DFT results

compound	symmetry	functional	result
Ag₂HgSnS₂Se₂	Fmm2, no. 42	r2SCAN meta-GGA	lattice constant a 8.227 Å; lattice constant b 8.457 Å; lattice constant c 12.14 Å; density 5.954 g/cm³; mean distance to the nearest neighbour 2.511 Å; mean distance from Se to its 4 nearest neighbours 2.638 Å
BeAg₂SnS₄	I4̄2m, no. 121	GGA-PBEsol	volume 20.5 Å³/atom